{"compound": "Mg3Cd2ZnO6", "space_group": "Amm2, No. 38", "method": "mTASK", "hole effective mass (harmonic mean over directions) [m_e]": 1.970}
{"compound": "Ta2Nb2CN", "space_group": "Pm, No. 6", "method": "HSE06", "remark": "doubtful: it includes the strain energy of another functional's geometry", "E_f [eV atom⁻¹]": -0.85}
{"compound": "Al3PSb2", "space_group": "I-4m2, No. 119", "system": "+0.5% (110) biaxial strain", "method": "PBEsol", "remark": "without LO-TO splitting", "highest-frequency Γ mode without LO–TO splitting [cm-1]": 379}
{"compound": "rock salt zirconium nitride", "space_group": "Fm-3m, No. 225", "system": "-1.5% (111) biaxial strain", "method": "r²SCAN+D3(BJ)", "in-plane ρλ product [10⁻¹⁶ Ω m²]": 6.864, "ρ × λ parallel to the c axis [10⁻¹⁶ Ω m²]": 6.743, "strain energy Es [meV/atom]": 7.580, "avg. in-plane stress (+ = tension) [GPa]": -6.978}
{"compound": "Cd3Sn3S2Se4", "space_group": "P-3m1, No. 164", "method": "r2SCAN", "E_f [eV atom⁻¹]": -0.54}
{"compound": "HfZrZnIn", "space_group": "I4/mmm, No. 139", "method": "HSE06", "longitudinal sound speed in the polycrystalline material [km s⁻¹]": 3.927, "transverse sound velocity vt of the polycrystalline aggregate [km s⁻¹]": 1.813, "Debye characteristic temperature from elastic data [K]": 224.1}
{"compound": "aluminum monoxycarbide", "space_group": "R-3m, No. 166", "method": "PBEsol", "hole effective mass (harmonic mean over directions) [m_e]": 0.619, "Hill-averaged shear modulus GH [GPa]": 128.7, "Young's modulus (Voigt–Reuss–Hill average) [GPa]": 316.4, "second-order elastic constant C11 [GPa]": 387.8, "second-order elastic constant C12 [GPa]": 115.9}
{"compound": "NbVPt3Zn", "space_group": "I4/mmm, No. 139", "method": "r²SCAN-L", "average DOS within approximately ±0.4 eV of the Fermi level [states/eV per atom]": 0.627}
{"compound": "Sc3Zn2Sn", "space_group": "P4/mmm, No. 123", "method": "r2SCAN", "E_f [eV atom⁻¹]": -0.48}
{"compound": "KGaPH", "space_group": "P3m1, No. 156", "method": "r2SCAN", "cell volume per atom [Å^3/atom]": 19.9}
{"compound": "Nb2CSeTe", "space_group": "Cm, No. 8", "method": "HSE06+D3(BJ)", "computed energy band gap [eV]": 0.00}
{"compound": "VRh2Pt", "space_group": "P4/mmm, No. 123", "method": "PBEsol", "second-order elastic constant C33 [GPa]": 456.5, "second-order elastic constant C44 [GPa]": 199.2, "polarization-averaged intraband plasma energy [eV]": 4.993, "ħω_p,ab [eV]": 5.080, "Drude ħω_p (c-axis component) [eV]": 4.815, "bulk resistivity × MFP, directional mean [10⁻¹⁶ Ω m²]": 8.525}
{"compound": "Sr2Ga3Ge", "space_group": "Pmm2", "system": "on the lattice of Sr2Al3Ge", "method": "AM05", "average DOS within approximately ±0.2 eV of the Fermi level [states/eV per atom]": 0.350}
{"compound": "Hf2PtS6", "space_group": "P-3m1, No. 164", "system": "+1% [11-20] uniaxial strain", "method": "HSE06+D3", "cell volume per atom [Å^3/atom]": 21.5}
{"compound": "TiTaMnNi", "space_group": "F-43m, No. 216", "system": "+0.5% (001) biaxial strain", "method": "PET-MAD-S 1.6 (machine-learned potential)", "cell volume per atom [Å^3/atom]": 13.7}
{"compound": "FeRu3Ga12", "space_group": "Amm2", "system": "+2.4% biaxial strain in the (001) plane", "method": "PBEsol", "cell volume per atom [Å^3/atom]": 17.4}
{"compound": "V2Mn3Al", "space_group": "Cmmm", "system": "+1.6% uniaxial strain along [100]", "method": "TM", "remark": "doubtful", "magnetization M [Bohr magnetons per atom]": 0.49}
{"compound": "LaIn2SbTe6", "space_group": "Pm, No. 6", "method": "rev-vdW-DF2", "remark": "doubtful: it includes the strain energy of another functional's geometry", "E_f [eV atom⁻¹]": -0.50}
{"compound": "RuIr2CuAl4", "space_group": "P4mm, No. 99", "method": "PBEsol", "compression modulus [GPa]": 203}
{"compound": "SrCaHf2N4", "space_group": "P4mm, No. 99", "method": "TASK", "computed energy band gap [eV]": 2.60}
{"compound": "YCuZn", "space_group": "C2/m, No. 12", "method": "HSEsol", "average DOS within approximately ±0.2 eV of the Fermi level [states/eV per atom]": 0.526}
{"compound": "BSe", "space_group": "Fmm2", "method": "HSE06+D3", "computed min. direct gap [eV]": 4.098}
{"compound": "Lu2ZrInO", "space_group": "P4/mmm", "method": "AM05", "average DOS within approximately ±0.2 eV of the Fermi level [states/eV per atom]": 0.645}
{"compound": "PtAl4Ga", "space_group": "P4/mmm, No. 123", "method": "PET-OMat-S (machine-learned potential)", "E_f [eV atom⁻¹]": -0.47}